Simulation summary

Crystal	Space group	Case	Functional	Result
cubic Sr2HfTiO6	Fm-3m, No. 225	at p = 10 GPa	DFT-r2SCAN	unit cell dimension a 7.886 angstrom; density ρ 6.740 g/cm3; mean NN distance 2.106 angstrom; average nearest-neighbor distance at the 6-coordinate Ti site 1.923 angstrom
Ru3Co2	I4/mmm	+2.4% uniaxial strain along [001]	DFT-PBEsol	unit cell dimension a 2.596 angstrom; c lattice constant 18.22 angstrom; density ρ 11.39 g/cm3; mean NN distance 2.528 angstrom; minimum first-shell distance around Co 2.458 angstrom; d_max from Co to its first coordination shell 2.596 angstrom